Simulation summary

| Compound | Space group | Case | Functional | Lattice constant a [Å] | Lattice constant c [Å] | Mean distance from the doped site to its 8 nearest neighbours [Å] | Change in volume per atom [%] |
|---|---|---|---|---|---|---|---|
| Co3GaAl2 | P4/mmm | Hg substituting for Ga, 1 in 4 | r²SCAN | 2.854 | 8.582 | 2.565 | 2.788 |